When RuIrO4 (Cmmm) (under -1.5% of biaxial strain in the (100) plane ({110} on the underlying tetragonal axes)) is calculated with LAK, the D(E) averaged from about 0.4 eV below to about 0.4 eV above EF is 0.459 states/eV per atom.
We ran vdW-DF-cx on a Fe atom occupying a Cu lattice site in beta′-ZnCu (with 25% iron) and found that its D(E) averaged from about 0.4 eV below to about 0.4 eV above EF is 0.334 states/eV per atom, its near-EF spin polarization is 16.48 %, its net spin magnetisation per cell is 0.847 Bohr magnetons and its largest atomic spin magnetic moment is 1.173 Bohr magnetons.
When the hafnium cobalt silicide Hf3Co2Si3 (Cmcm, #63) is calculated with DFT-PBEsol, the D(E) averaged from about 0.4 eV below to about 0.4 eV above EF is 0.718 states/eV per atom.
We ran PBEsol+D3(BJ) on a neutral Al antisite on the Ca site in C15 Al2Ca (cell size N_atoms = 24) and found that its D(E) averaged from about 0.4 eV below to about 0.4 eV above EF is 0.509 states/eV per atom.
When ordered Hf0.25Zr0.75N (P-3m1, #164) is calculated with SCAN, the D(E) averaged from about 0.4 eV below to about 0.4 eV above EF is 0.248 states/eV per atom.
We ran rev-vdW-DF2 on a Br atom occupying a Te lattice site (next to 3 Zr) in zirconium tantalum telluride ZrTaTe4 (P-3m1, #164) (with 6.25% bromine) and found that its D(E) averaged from about 0.4 eV below to about 0.4 eV above EF is 0.516 states/eV per atom.
We ran DFT (LDA) on a sheet of CdCoBr4 and found that its D(E) averaged from about 0.4 eV below to about 0.4 eV above EF is 0.643 states/eV per atom, its near-EF spin polarization is -92.36 % and its largest atomic spin magnetic moment is 2.431 Bohr magnetons.
We ran DFT (LDA) on a neutral missing Hf atom (next to 4 I and 4 Si) in Hf2Si2PI (P4mm, #99) (cell size N_atoms = 24) and found that its D(E) averaged from about 0.4 eV below to about 0.4 eV above EF is 0.326 states/eV per atom.
We ran r²SCAN+D3(BJ)-ATM on a Hg atom occupying an In lattice site (next to 3 Ag, 4 Au and 5 Pd) in Pd-Au-Ag-In compound Pd4Au3Ag2In3 (Imm2, #44) (with 16.7% mercury) and found that its D(E) averaged from about 0.4 eV below to about 0.4 eV above EF is 0.312 states/eV per atom.
We ran DFT-PBEsol on W3GeSi5 (Fmm2, #42) and found that its D(E) averaged from about 0.4 eV below to about 0.4 eV above EF is 0.147 states/eV per atom.
We ran DFT-PBEsol on SrLiAl (P63/mmc) (remark: doubtful) and found that its D(E) averaged from about 0.4 eV below to about 0.4 eV above EF is 0.717 states/eV per atom.
When a Se atom occupying an As lattice site in In3AsSb2 (P-3m1, #164) (substituted fraction x = 1/4) is calculated with revTPSS (remark: doubtful), the D(E) averaged from about 0.4 eV below to about 0.4 eV above EF is 0.447 states/eV per atom.
When TaSi4C5 (R3m, #160) is calculated with DFT-PBEsol (remark: doubtful: the average over energy may be far from the value at the Fermi level itself, and can even change the other way), the D(E) averaged from about 0.4 eV below to about 0.4 eV above EF is 0.214 states/eV per atom.
When the hafnium tantalum niobium carbide Hf2TaNbC4 (C2/m, #12) is calculated with DFT-PBE (remark: doubtful: it relaxed to a cell whose proportions differ from the given one's by over 8%), the D(E) averaged from about 0.4 eV below to about 0.4 eV above EF is 0.295 states/eV per atom.
When a neutral Sn vacancy in Heusler TiFe2Sn (Fm-3m) (32-atom cell) is calculated with rSCAN, the D(E) averaged from about 0.4 eV below to about 0.4 eV above EF is 0.596 states/eV per atom, the near-EF spin polarization is -22.41 %, the net spin magnetisation per cell is 28.75 Bohr magnetons and the largest atomic spin magnetic moment is 2.654 Bohr magnetons.
We ran rev-vdW-DF2 on Sb substituting for Te in WZrS2Te2 (P-6m2) (1 in 8) (remark: doubtful) and found that its D(E) averaged from about 0.4 eV below to about 0.4 eV above EF is 0.520 states/eV per atom.